| Formula | Space group | System | Functional | Remark | Result |
|---|---|---|---|---|---|
| titanium (Ti) | No. 225 | - | PBEsol | - | density of states within about 0.4 eV of the Fermi level 1.710 states/eV per atom |
| Ba | Im-3m | neutral C interstitial, 32-atom cell | PBEsol | - | density of states within about 0.4 eV of the Fermi level 1.452 states/eV per atom |
| 1T'-molybdenum(IV) telluride | - | point defect In_Mo (site 1 of 2), x_In = 25% | LDA | - | density of states within about 0.4 eV of the Fermi level 0.503 states/eV per atom |
| sodium iron arsenide (NaFeAs) | No. 129 | - | PBEsol | - | density of states within about 0.4 eV of the Fermi level 0.600 states/eV per atom |
| Al2AsEuGa | No. 156 | point defect Hg_Al (7-fold site), site fraction 1/12 | PBEsol | doubtful | density of states within about 0.4 eV of the Fermi level 0.780 states/eV per atom; spin polarisation near the Fermi level 64.95 % |
| MoO9Te2 | No. 65 | - | RPBE | doubtful | density of states within about 0.4 eV of the Fermi level 0.163 states/eV per atom |
| HfN6Ti5 | No. 2 | point defect O_N (next to 2 Hf and 4 Ti), site fraction 1/12 | r2SCAN | - | density of states within about 0.4 eV of the Fermi level 0.398 states/eV per atom |
| N3Ti2Zr | No. 164 | point defect Hf_Zr, site fraction 1/4 | PBEsol | - | density of states within about 0.4 eV of the Fermi level 0.368 states/eV per atom |